Calculated properties

CaLa2HfZn4 (R-3m) | LDA | DOS within ~0.2 eV of EF: 0.962 states/eV per atom